Relaxed structures from a DFT study of Hf on Al's site next to Si on Al's site in Al2O3 (C2/m); on the Al site with 4 O at a mean 1.77 Å and the Al site with 6 O at a mean 1.93 Å

They can include metastable forms, forms that only their symmetry keeps from distorting, and reference structures, such as a clean host or a free molecule. Many lattices were held, and may come from another functional. Learned potentials proposed many of the starting structures, and made any amorphous part.

A supercell with the defect (74 Al, 1 Hf, 114 O and 1 Si atoms, charge -1, net moment 1 μB), relaxed in HSE06:
190
Lattice="1.3533 11.64 -5.4554 -10.4556 5.82 -5.4297 3.1978 7.275 10.8979" pbc="T T T"
Al -8.415 17.441 -9.265
O -8.017 14.554 -7.562
O -8.015 17.462 -7.557
O -8.037 11.649 -7.541
Al -5.233 13.072 -7.085
Al -5.176 16.004 -7.057
O -4.289 14.51 -6.858
O -4.3 11.62 -6.783
Al -2.432 14.558 -6.59
Al -8.364 10.199 -6.397
Al -8.339 13.11 -6.411
Al -8.323 16.013 -6.424
O -6.515 10.197 -5.798
O -0.598 11.592 -5.843
O -6.486 13.115 -5.797
O -6.468 16.008 -5.797
O -6.473 18.891 -5.783
O -2.601 10.164 -5.094
O -8.493 11.663 -5.052
O -2.602 13.031 -5.119
O -8.465 14.577 -5.066
O -8.507 8.745 -5.05
Al -0.751 10.14 -4.468
Al -0.735 12.977 -4.528
Al -6.673 5.825 -4.447
Al -6.677 8.752 -4.448
Al -6.644 11.667 -4.443
Al -6.614 14.586 -4.437
Al -6.612 17.437 -4.433
Al -6.63 20.35 -4.43
O -4.837 8.762 -4.142
O 1.104 10.167 -4.138
O -4.804 11.692 -4.121
O 1.118 13.065 -4.149
O -4.716 14.671 -4.078
O -4.712 17.344 -4.076
Al -3.909 7.301 -3.877
Al -3.893 10.217 -3.848
Al -3.83 13.146 -3.827
Si -3.706 16.006 -3.619
O -6.967 4.363 -3.318
O -6.989 7.294 -3.331
O -1.059 8.71 -3.329
O -6.968 10.213 -3.313
O -1.046 11.555 -3.338
O -6.93 13.131 -3.318
O -1.063 14.194 -3.265
O -6.93 16.009 -3.283
O -6.912 18.89 -3.304
O -6.95 21.811 -3.3
O -3.398 4.366 -2.305
O -3.497 7.316 -2.184
O -9.336 8.71 -2.089
O -3.506 10.201 -2.14
O -3.534 13.113 -2.096
O -3.533 18.899 -2.096
O -3.91 16.004 -1.947
Al -0.682 2.916 -1.596
Al -0.678 5.842 -1.603
Al -6.591 7.293 -1.625
Al -0.64 8.758 -1.631
Al -6.58 10.191 -1.607
Al -0.646 11.68 -1.633
Al -6.62 13.075 -1.593
Al -0.698 14.612 -1.597
Al -6.523 16.008 -1.57
Al -0.705 17.393 -1.605
Al -6.594 18.946 -1.585
Al -6.564 21.838 -1.594
O -5.641 5.857 -1.408
O 0.243 4.38 -1.284
O 0.282 7.295 -1.332
O -5.652 8.742 -1.336
O 0.291 10.212 -1.33
O -5.658 11.64 -1.307
O 0.281 13.129 -1.282
O -5.64 20.388 -1.297
O -5.716 14.496 -1.212
O 0.357 16.003 -1.235
O -5.71 17.515 -1.204
Al -3.785 5.818 -1.138
Al -3.813 8.742 -1.011
Al -3.81 11.643 -0.997
Al 2.117 13.096 -0.977
Al -3.795 20.373 -1
Al -3.88 14.515 -0.894
Al -3.876 17.493 -0.894
O -1.997 2.806 -0.403
O -1.994 5.933 -0.409
O -1.947 8.789 -0.402
O -1.955 11.665 -0.384
O -7.848 10.176 -0.337
O -7.886 13.08 -0.329
O -2.003 14.559 -0.339
O -2.007 17.446 -0.342
O -4.095 4.369 -0.045
O -3.953 7.342 0.326
O -3.951 10.212 0.353
O 1.992 11.636 0.371
O -3.965 13.086 0.401
O 1.997 14.527 0.395
O -3.967 18.92 0.404
O -3.941 21.821 0.366
O -3.98 16 0.474
Al -2.085 7.399 0.917
Al -2.099 10.238 0.971
Al -8.02 11.636 1.026
Al -2.11 13.112 0.996
Al -2.143 16.001 1.019
Al -2.122 18.9 0.99
Hf -2.488 4.367 1.265
O -0.233 7.31 1.293
O -6.143 8.689 1.34
O -0.248 10.205 1.304
O -6.177 11.624 1.345
O -0.267 13.103 1.326
O -0.289 15.998 1.338
O -0.288 18.899 1.312
O -6.172 20.37 1.343
O -0.262 4.368 1.43
O -6.192 14.541 1.381
O -6.194 17.463 1.388
Al 0.66 2.902 1.641
Al 0.663 5.833 1.632
Al -5.175 7.229 1.626
Al 0.693 8.754 1.606
Al -5.232 10.165 1.61
Al 0.683 11.655 1.594
Al -5.257 13.084 1.641
Al 0.67 14.556 1.6
Al 0.653 17.451 1.604
Al -5.221 21.813 1.627
Al -5.277 16.002 1.682
Al -5.254 18.914 1.654
O -2.401 8.82 2.103
O -2.415 11.662 2.12
O -2.434 17.459 2.149
O -2.44 20.356 2.108
O -2.418 6.183 2.181
O -2.428 14.541 2.151
O 1.115 5.836 3.332
O 1.078 8.725 3.316
O -4.84 10.185 3.321
O 1.089 11.644 3.297
O -4.841 13.099 3.34
O 1.076 14.549 3.308
O 1.054 17.448 3.311
O 1.052 20.334 3.266
O -4.854 16.02 3.373
Al -2.009 8.695 3.811
Al -2.015 11.619 3.823
Al -2.025 14.532 3.848
Al -2.033 17.441 3.847
O -1.073 10.168 4.111
O -6.977 11.646 4.144
O -1.08 13.078 4.118
O -6.986 14.557 4.149
O -1.092 15.988 4.129
O -1.085 7.241 4.163
Al 0.777 10.184 4.432
Al 0.762 13.093 4.434
Al 0.751 16.001 4.448
Al 0.735 18.907 4.442
Al 0.802 4.362 4.467
Al 0.743 7.267 4.467
Al -5.138 11.638 4.46
Al -5.153 14.555 4.484
O -3.317 8.714 5.063
O 2.595 10.185 5.085
O -3.308 11.632 5.072
O 2.573 13.12 5.086
O -3.321 14.555 5.086
O 2.594 16 5.074
O 0.618 5.812 5.848
O 0.604 8.731 5.811
O 0.611 11.64 5.764
O -5.29 13.084 5.829
O 0.595 14.554 5.8
Al 2.433 8.729 6.445
Al -3.473 10.178 6.439
Al 2.435 14.537 6.441
Al 2.43 11.635 6.451
O -1.639 10.173 6.726
O -1.639 13.115 6.726
Al -0.708 8.717 7.024
Al -0.711 11.643 6.95
O 2.132 7.271 7.585
O 2.138 10.181 7.583
O 2.14 13.098 7.578
Al 2.547 7.28 9.28
